Calculated properties

DFT (r2SCAN) gives Tl$_2$Zn$_3$Te$_4$ in C2/c a net magnetization of 0.00 μ_B/atom. r2SCAN+U predicts that NiO$_2$ in Pnnm has a net magnetization of 0.00 μ_B/atom. r2SCAN+U predicts that ErZrRu$_2$ in Fm-3m (remark: 4f moments left out) has a net magnetization of 0.00 μ_B/atom. r2SCAN+rVV10 predicts that InO(OH) in Pmn2$_1$ has a net magnetization of 0.00 μ_B/atom. DFT (r2SCAN) predicts that wurtzite BeTe in P6$_3$mc has a net magnetization of 0.00 μ_B/atom. DFT-PBEsol predicts that Sc$_3$S$_4$ in Cmmm has a net magnetization of 0.00 μ_B/atom. DFT (r2SCAN) gives Fe$_6$Co$_2$Sn in R-3 a net magnetization of 2.18 μ_B/atom. r2SCAN+rVV10 gives Cd$_2$ZnBe$_7$Te$_{10}$ in C2 a net magnetization of 0.00 μ_B/atom. r2SCAN+rVV10 predicts that Ba$_9$Cd$_4$Sb$_8$Te in Imm2 has a net magnetization of 0.00 μ_B/atom. DFT (r2SCAN) predicts that NdZn$_3$Sn in I4mm (remark: 4f moments left out) has a net magnetization of 0.00 μ_B/atom. DFT (r2SCAN) gives AuIn$_2$ in R-3m a net magnetization of 0.00 μ_B/atom. hybrid DFT (HSE06) gives FeAsO4 in Cmmm a net magnetization of 0.00 μ_B/atom. rev-vdW-DF2 predicts that AsSe in I4/mmm has a net magnetization of 0.00 μ_B/atom. DFT (r2SCAN) predicts that Mg$_4$HfS$_6$ in C2/m has a net magnetization of 0.00 μ_B/atom. r2SCAN+U predicts that FeSbO$_3$ in Pnma has a net magnetization of 0.00 μ_B/atom. HSE06+D3 predicts that (NO)(BF4) in Pnma has a net magnetization of 0.00 μ_B/atom. DFT (r2SCAN) gives Mg$_8$TiSn$_7$N$_{16}$ in Pmc2$_1$ a net magnetization of 0.00 μ_B/atom. r2SCAN+rVV10 predicts that Bi$_2$GaAsTe$_6$ in R-3 has a net magnetization of 0.00 μ_B/atom. DFT (r2SCAN) gives Li$_3$AlAs$_2$ in I-42d a net magnetization of 0.00 μ_B/atom. DFT (r2SCAN) gives LaB$_3$O$_6$ in P6$_3$ a net magnetization of 0.00 μ_B/atom. DFT (r2SCAN) predicts that TiTaWRe in F-43m has a net magnetization of 0.00 μ_B/atom. HSE06+D3 predicts that SbOCl$_2$ in Cm has a net magnetization of 0.00 μ_B/atom. DFT (r2SCAN) predicts that zero-dimensional perovskite Cs$_4$SnBr$_6$ has a net magnetization of 0.00 μ_B/atom. DFT-PBEsol gives Ba3Al6Si2O16 in C2 a net magnetization of 0.00 μ_B/atom. r2SCANh gives SrZn$_2$N$_2$ in P-3m1 a net magnetization of 0.00 μ_B/atom. DFT (r2SCAN) predicts that NbNCl in Pmmn has a net magnetization of 0.00 μ_B/atom. hybrid DFT (HSE06) predicts that Ba4Zr3TiO12 in I4mm has a net magnetization of 0.00 μ_B/atom. hybrid DFT (HSE06) gives Pb$_2$O$_3$ in P2$_1$/c a net magnetization of 0.00 μ_B/atom. DFT (r2SCAN) gives Zn$_2$AuInTe$_4$ in Pmn2$_1$ a net magnetization of 0.00 μ_B/atom. DFT (r2SCAN) predicts that CdZnAs2 in Pca21 has a net magnetization of 0.00 μ_B/atom. r2SCAN+rVV10 gives As$_2$Te$_2$Se in P2$_1$ a net magnetization of 0.00 μ_B/atom. DFT (r2SCAN) gives MgAgSn in F-43m a net magnetization of 0.00 μ_B/atom.